C4H9PO4Te in Pc by HSE06+D3 → mean bond length between the Te site and its 2 nearest neighbours 2.131 Å